1. cubic Nb (space group Im-3m), interstitial carbon diffusion: r²SCAN+rVV10 + harmonic transition-state theory on rescaled r²SCAN geometries and vibrations (remark: the same calculation in r2SCAN missed its lab check on diffusivities) base-10 logarithm of the diffusivity D (m²/s) at 100 °C -25.2, base-10 logarithm of the diffusivity D (m²/s) at 400 °C -16.9, base-10 logarithm of the diffusivity D (m²/s) at 800 °C -13.1, diffusion Ea (local Arrhenius slope, 400 °C) 1.38 eV, log10 D0 (D0 in m²/s, T = 400 °C) -6.6
2. Al3Sc, open step along [11-2] on the (111) surface, L12 structure, unreconstructed, one layer high, from the vicinal (132) surface with terraces 5.8 Å wide, lowest-energy edge termination in PBEsol at midway chemical potentials, whose least coordinated atom is Sc with 6 neighbours, with 0.33 more Sc atoms per period than the crystal and its terraces would have: PBEsol (remark: such dipoles came out smaller than the few measured ones) step-induced dipole moment μ per edge repeat (μ > 0 lowers the work function) 1.345 D
3. gas-phase reaction Ga(CH2tBu)Cl2 → GaCl2 + CH2tBu: a collision-limit estimate on CCSD(T)//PBE0-D3(BJ) (remark: not checked against measurements) upper bound on log10(k∞/s⁻¹) at 200 °C -14.7, upper bound on log10(k∞/s⁻¹) at 300 °C -8.6, upper bound on log10(k∞/s⁻¹) at 400 °C -4.3
4. amorphous mixed oxide of indium, gallium and zinc in the atomic proportions 2:2:1, O atom (of a hydroxyl; neighbours Ga at 1.83 Å (which has 4 O), In at 2.16 Å (6 O); H at 1.004 Å; 1.0 Å from the defect) at interstitial H (charge +1; as a hydroxyl; nearest metals Ga at 2.3 Å, Ga at 2.5 Å, Ga at 2.6 Å, In at 2.7 Å and In at 3.5 Å): LAK with a full core hole on r²SCAN geometries (remark: such values missed their lab check; a learned potential made the glass; includes a lasting rearrangement of the glass) defect-induced shift of the same atom's O K-edge onset 1.34 eV, E_centroid(with defect) − E_centroid(without defect) for the same atom's O K-edge absorption 1.31 eV
5. hafnon (HfSiO4), manganese replacing hafnium, lowest-energy structure taken separately for each charge: HSE06 (remark: not checked against measurements) (-/2-) thermodynamic transition level above the valence band edge 2.92 eV, pressure derivative of the (-1/-2) level position above the valence-band maximum 60 meV/GPa, rate of change with pressure of EC − ET for the (-1/-2) level -35 meV/GPa
6. gaseous C3H8, name: propane: B2GP-PLYP-D3(BJ)//ωB97X-D3(BJ) IE_v 11.86 eV, adiabatic ionization energy (AIE) 10.71 eV
7. β-Ga2O3, complex of carbon replacing oxygen and fluorine replacing oxygen, charge 0, spin 1/2, on the O site with 3 Ga at a mean 1.91 Å and the O site with 3 Ga at a mean 1.87 Å, about C1 symmetry, nucleus: Ga with 3 O at 1.87 to 1.91 Å and 1 C at 1.89 Å, 1.89 Å from the atom with the most spin: HSE06 (remark: this charge is never the stable one; the isotropic part lacks core polarization) isotropic hyperfine parameter a(⁶⁹Ga) -181 MHz, ⁶⁹Ga anisotropic hyperfine parameter b (A∥ = a + 2b) 6.44 MHz
8. a-InGaZnO4 (low density, 5.53 g/cc), O atom (bonded to 1 In and 2 Ga; 3.13 Å from the defect) at an O vacancy (charge 0; the missing O was bonded to 4 In; nearest metals In at 2.0 Å, In at 2.1 Å, In at 2.5 Å, In at 2.5 Å and Ga at 3.5 Å): HSE06 on r²SCAN geometries (remark: such values missed their lab check; a learned potential made the glass) ¹⁷O quadrupolar coupling constant C_Q 6.28 MHz
9. α-quartz SiO2, complex of a fluorine interstitial defect and a hydrogen interstitial defect, charge -1, spin 1/2, about C1 symmetry, nucleus: O with 2 Si at 1.61 Å, 2.31 Å from the atom with the most spin: DD-PBE0 on HSE06 geometries (remark: this charge is never the stable one) a_iso(¹⁷O) -29.9 MHz, b(¹⁷O) in A∥ = a + 2b -4.40 MHz, nuclear quadrupole coupling constant of ¹⁷O -5.64 MHz, Voronoi spin population of the atom 0.025 electrons
10. aqueous conversion of [SbF2(OH)(H2O)2] (distorted square pyramidal, singlet) to [SbF2(OH)(H2O)] (seesaw, singlet), mass-balanced with liquid-phase water: PBE0-D3(BJ)/SMD//B3LYP-D4 with no outer waters (remark: not checked against measurements) Gibbs energy change under standard-state conditions at 25 °C -10.5 kJ/mol
11. wurtzite AlN (space group P6_3mc), indium replacing aluminum, uncharged defects, mean over crystal directions: PBEsol (partly with r²SCAN force constants) + T-matrix and Boltzmann transport (remark: the same calculation in r2SCAN missed its lab check) critical defect density nc for a 10% loss of lattice thermal conductivity (LTC) at 300 K 2.6e+18 per cm³, critical defect density nc for a 50% loss of lattice thermal conductivity (LTC) at 300 K 5.9e+19 per cm³
12. the reaction CH2CH* → CH2* + CH* on Pt(111): harmonic transition-state theory on optB88-vdW//rev-vdW-DF2 (remark: the same calculation in rev-vdW-DF2 missed its lab check on barriers) log10 k_fwd (s⁻¹) at 200 °C -3.1, log10 k_fwd (s⁻¹) at 300 °C -0.2, log10 k_fwd (s⁻¹) at 400 °C 1.8, common logarithm of the rate constant of the back reaction in s⁻¹ per site, at 300 °C and unit coverages -0.9